Formula, Symmetry, Case, Functional, Remark, Solution energy E_sol (elemental solute reference) [eV]
tetragonal CuNb4Si, "P4/mcc, No. 124", single arsenic impurity atom, r2SCAN, it replaces Cu; with a chemical potential of -0.03 eV for the replaced atom, -2.69
antiperovskite Ba3SnO, Pm-3m, dilute Ti solute, r2SCAN+rVV10, it replaces Ba; with a chemical potential of -0.97 eV for the replaced atom, 0.95